Computed values

At the RPBE level, Mo self-diffusion along the coincidence interface of Mo(110) with N-terminated wurtzite AlN(000-1) (coincidence-site match of 6:5 surface cells, θ = 19.5°, AlN strain 1.4%, -0.6%) (remark: the same calculation in r2SCAN missed its lab check; an idealized interface) shows a VFE of Mo of 0.50 eV and an energy required to form a Mo self-interstitial of 4.29 eV.